DFT results

| Crystal | Symmetry | Case | Theory | Remark | Result |
|---|---|---|---|---|---|
| α-cristobalite SiO2(101) with 4.9 single silanols per nm² | - | N atom (in C8H19MoN2O; bonded to C and Mo) of the adsorbed product of the step O-Mo(NtBu)2(NMe2)* + H2O → O-Mo(NtBu)2(OH)* + HNMe2 (earlier: Mo(NtBu)2(NMe2)2 binds at O-H and loses NMe2 as HNMe2), coverage 0.61 per nm² | r²SCAN on r²SCAN+rVV10 geometries | the product may have lower forms | ground-state q_Bader(N) -1.11 e; Q_Bader of N (final state, incl. core-hole charge) -1.03 e; increase in the adsorbate's Bader electron population with the core hole (an overestimate of the charge transfer) 0.18 |
| hydrogenated a-SiCN containing 39 atom % H (Si36N22C28H54 supercell) | - | reaction Si-CH3 + HBr → Si-Br + CH4 of one molecule with one Si-CH3 bond, one representative site, d(Si–C) = 1.86 Å, attacked Si bound to 2 N + 2 C, leaving C to 3 H + 1 Si, ∠Si–C–X = 110°, 110°, 113° | r²SCAN on r²SCAN+rVV10 geometries | barely checked against measurements; the glass is a bond-switching model; probably about 0.2 eV too low, to judge by coupled cluster on molecules; the highest of 2 saddles | reaction barrier measured from the free molecule and the empty glass 1.31 eV; activation barrier ΔE‡ referenced to the molecule's most stable precursor state at the bond 1.13 eV |
| Ni2Al3 | P-3m1 | 0.2 at.% excess Al | r²SCAN + dilute-defect thermodynamics | this method missed its lab check on diffusion in compounds | effective activation energy of Al vacancy diffusion along the c axis at 300 °C (formation + migration) 4.28 eV; effective activation energy of Ni vacancy diffusion along the c axis at 300 °C (formation + migration) 3.20 eV |
| 2H-WSe2 | - | arsenic dopant on a selenium site | DD-RSH-CAM | this method missed its lab check | highest stable defect charge state 0.00 e; minimum stable charge q_min -1 e |
| gas-phase dissociation Rh(CNMe) → Rh + CNMe | - | CNMe: methyl isocyanide | PBE0-D3(BJ)//ωB97X-D3(BJ) | not checked against measurements; a ground state's spin is unsure; an atom's spin-orbit lowering may be too small | bond dissociation energy (BDE) at 0 K 2.14 eV |
| the reaction RuCl4* + Zn* → RuCl3* + ZnCl* on Ru(0001) | - | - | RPBE//rev-vdW-DF2 | the saddle is only one stage's, and another may be higher; a lower path, on which other bonds change too, may exist; DFT didn't follow the whole path | activation energy Ea (reference: reactants adsorbed separately) 0.36 eV |
| gaseous AlH(OEt) | - | name: ethoxohydridoaluminium | ωB97M-V//ωB97X-D3(BJ) | - | Al 3p weight in the excess-electron MO of the relaxed anion 47 %; Al 3s weight in the excess-electron MO of the relaxed anion 34 %; H 1s weight in the excess-electron MO of the relaxed anion 14 %; r_rms (added-electron orbital, anion at its optimized geometry) 2.0 Å |
| monoclinic HfO2 | - | nitrogen-hydrogen pair (N(O)–H(i)), minimum-energy configuration at every charge state | HSE06 | not checked against measurements | lowest principal value of the force dipole tensor at defect charge q = 0 (positive when it dilates the crystal) -0.6 eV; P2 (q = 0), elastic dipole tensor eigenvalue with P1 ≤ P2 ≤ P3 (positive for expansion) 2.5 eV; largest eigenvalue of the defect force-dipole tensor at charge 0 (positive when the defect expands the lattice) 6.6 eV |